Calculated properties

- pristine TiN(100), one impact of a neutral 50 eV Ar atom, incident along the normal, aimed at a point 0.1 Å from the highest atom, which is N, on a line that passes 0.10 Å from N at the top and 0.10 Å from Ti 2.2 Å below the top, slab at 0 K, depths below the host's highest atom, negative above it: r²SCAN molecular dynamics (remark: one trajectory, not a mean) instantaneous depth of the bombarding particle 26.3 fs into the trajectory -0.30 angstrom, instantaneous depth of the bombarding particle 48.5 fs into the trajectory 0.08 angstrom, instantaneous depth of the bombarding particle 112.3 fs into the trajectory -0.87 angstrom, instantaneous depth of the bombarding particle 143.1 fs into the trajectory -2.17 angstrom, instantaneous depth of the bombarding particle 167.1 fs into the trajectory -3.40 angstrom, instantaneous depth of the bombarding particle 191.2 fs into the trajectory -4.69 angstrom
- monolayer of WSe2, one impact of a neutral 5 eV H atom, incident along the normal, aimed at a point 0.1 Å from the highest W atom, on a line that passes 1.84 Å from Se at the top and 1.87 Å from Se at the top, slab at 0 K, depths below the host's highest atom, negative above it: r²SCAN molecular dynamics (remark: one trajectory, not a mean) instantaneous depth of the bombarding particle 12.1 fs into the trajectory 0.45 angstrom, instantaneous depth of the bombarding particle 14.5 fs into the trajectory -0.19 angstrom, instantaneous depth of the bombarding particle 16.7 fs into the trajectory -0.82 angstrom, instantaneous depth of the bombarding particle 18.8 fs into the trajectory -1.44 angstrom, instantaneous depth of the bombarding particle 20.9 fs into the trajectory -2.06 angstrom, instantaneous depth of the bombarding particle 23 fs into the trajectory -2.68 angstrom
- restructured a-Si3N4 with NH2 and NH, one impact of a neutral 50 eV Ar atom, incident at 55° from the normal, on a line that passes 1.34 Å from H 2.4 Å below the top and 1.36 Å from N 3.0 Å below the top, slab at 0 K, depths below the host's highest atom, negative above it: r²SCAN molecular dynamics (remark: one trajectory, not a mean; a learned potential made the glass) instantaneous depth of the bombarding particle 0.8 fs into the trajectory -0.64 angstrom, instantaneous depth of the bombarding particle 5 fs into the trajectory -0.26 angstrom, instantaneous depth of the bombarding particle 9.2 fs into the trajectory 0.11 angstrom, instantaneous depth of the bombarding particle 13.4 fs into the trajectory 0.48 angstrom, instantaneous depth of the bombarding particle 17.6 fs into the trajectory 0.84 angstrom, instantaneous depth of the bombarding particle 22 fs into the trajectory 1.19 angstrom
- H-saturated (2×1) dimer surface of Si(100), one H per dimer atom, after 6.8 nm⁻² of H→Cl exchange, one impact of a neutral 25 eV Ar atom, incident along the normal, on a line that passes 1.95 Å from Cl 1.9 Å above the top and 1.23 Å from Si 2.5 Å below the top, slab at 0 K, depths below the host's highest atom, negative above it: r²SCAN molecular dynamics (remark: one trajectory, not a mean) instantaneous depth of the bombarding particle 670.3 fs into the trajectory -4.51 angstrom
- initially bare Cu(111) after adding 9.1 Cl per nm², one impact of a neutral 15 eV Ar atom, incident along the normal, aimed at a point 0.1 Å from the highest atom, which is Cl, on a line that passes 0.11 Å from Cl 1.6 Å above the top and 1.10 Å from Cu 0.4 Å below the top, slab at 0 K, depths below the host's highest atom, negative above it: r²SCAN molecular dynamics (remark: one trajectory, not a mean) instantaneous depth of the bombarding particle 92 fs into the trajectory -3.64 angstrom, instantaneous depth of the bombarding particle 118.8 fs into the trajectory -4.23 angstrom
- p(2×2) buckled-dimer model of the bare Si0.5Ge0.5(100) surface, one impact of a neutral 50 eV Ar atom, incident at 55° from the normal, on a line that passes 0.66 Å from Si 3.0 Å below the top and 1.91 Å from Si 1.8 Å below the top, slab at 0 K, depths below the host's highest atom, negative above it: r²SCAN molecular dynamics (remark: one trajectory, not a mean) instantaneous depth of the bombarding particle 0.8 fs into the trajectory -2.14 angstrom, instantaneous depth of the bombarding particle 5 fs into the trajectory -1.77 angstrom, instantaneous depth of the bombarding particle 9.2 fs into the trajectory -1.39 angstrom, instantaneous depth of the bombarding particle 13.4 fs into the trajectory -1.02 angstrom, instantaneous depth of the bombarding particle 17.6 fs into the trajectory -0.65 angstrom, instantaneous depth of the bombarding particle 21.8 fs into the trajectory -0.29 angstrom